formula & symmetry & case & method & theoretical band gap [eV] & observed \\
\hline
(100)-oriented BeTl$_{2}$SiTe$_{4}$ surface & I$\bar{4}$2m & 4.2 Å thick & DFT-HSE06 & 1.0 & - \\
(010)-oriented FeCo$_{6}$Ga$_{3}$ surface & P2$_{1}$/m & 6.0 Å thick & DFT-HSE06 & 0.0 & - \\
(001)-oriented Au$_{2}$Al surface & Pnma & 8.9 Å thick & DFT-HSE06 & 0.0 & bulk Au2Al (phase not stated): band gap 0 eV (metallic, no gap) \\
(101)-oriented Ti$_{3}$Ru$_{2}$Pt surface & P4/mmm & 8.8 Å thick & DFT-HSE06 & 0.0 & - \\
Nb$_{2}$VC$_{2}$ & - & (001)-cut slab, ~11 Å thick, indexed on the ordered crystal's axes, outermost V replaced by Ta & MS-B86bl & 0.0 & - \\
(100)-oriented Ti$_{2}$VO$_{6}$ surface & Pnnm & 9.3 Å thick & optB88-vdW & 0.0 & - \\
Lu$_{6}$TeO$_{12}$ & R$\bar{3}$ & - & rev-vdW-DF2 & 2.3 & - \\
ScRhCoSi$_{2}$ & I$\bar{4}$m2 & - & DFT-HSE06 & 0.0 & - \\
PdAuAl$_{4}$ & - & (101)-cut slab, parent-cubic {111} orientation, thickness of about 14 Å, with replacement of the outermost aluminum by indium & DFT-HSE06 & 0.0 & - \\
NbW$_{2}$Ge$_{2}$Si$_{4}$ & I4mm & - & HISS & 0.0 & - \\
(010)-oriented Y$_{2}$Cu$_{2}$O$_{5}$ surface & C2/m & 3.9 Å thick & DFT-r2SCAN & 0.3 & - \\
β-TiCu$_{4}$ & - & - & HISS & 0.0 & - \\